Calculated properties

CaCu2Ge in P63/mmc by DFT-r2SCAN -> formation energy -0.30 eV/atom
Sc3SiTe2 in C2/m by DFT-r2SCAN -> formation energy -1.20 eV/atom
AgInSe2 in Pna21 by r2SCAN+rVV10 -> formation energy -0.50 eV/atom [experimental value: AgInSe2 (I-42d): formation enthalpy = -241.8 kJ/mol]
Ba3In11 in Immm by DFT-r2SCAN -> formation energy -0.48 eV/atom
Ba2AgGa4Sn3 in P-4m2 by DFT-r2SCAN -> formation energy -0.41 eV/atom
K2BiF8 in C2/m by DFT-r2SCAN -> formation energy -2.26 eV/atom
CaY2 in P-3m1 by DFT-r2SCAN -> formation energy 0.07 eV/atom
SrCo3O6 in C2/m by r2SCAN+U -> formation energy -1.62 eV/atom
Fe3RhIr2 in Cmmm by DFT-r2SCAN -> formation energy -0.21 eV/atom
Mg3CoNi2 in Fd-3m by DFT-r2SCAN -> formation energy -0.08 eV/atom
Ba2LuCmO6 in Fm-3m by DFT-r2SCAN -> formation energy -3.08 eV/atom
LiPaSb2S6 in R3 by r2SCAN+rVV10 -> formation energy -0.95 eV/atom
ordered Ba0.5Sr2.5Ga2 in C2/m by DFT-r2SCAN -> formation energy -0.30 eV/atom
RbPt2S3 in P-3m1 by r2SCAN+rVV10 -> formation energy -0.79 eV/atom
Sc2FeSi2 in P4/mbm by DFT-r2SCAN -> formation energy -0.65 eV/atom
Al2AmBr8 in P2/c by r2SCAN+rVV10 -> formation energy -1.50 eV/atom
CrRuZn2 in P4mm by DFT-r2SCAN -> formation energy 0.00 eV/atom
Ca2Rh5AgB2 in P4/mbm by DFT-r2SCAN -> formation energy -0.47 eV/atom
YPt5Si in P4/mmm by DFT-r2SCAN -> formation energy -0.98 eV/atom
Ba2NdInS5 in Cmc21 by r2SCAN+rVV10 -> formation energy -2.03 eV/atom
SrMg4ZnIn2 in R-3m by DFT-r2SCAN -> formation energy -0.16 eV/atom
Ti3Ta3B4 in Amm2 by DFT-r2SCAN -> formation energy -0.70 eV/atom
Cs2PuTa3O12 in R-3m by r2SCAN+U -> formation energy -2.86 eV/atom
Nb2Ni3Pt4 in C2/m by DFT-r2SCAN -> formation energy -0.53 eV/atom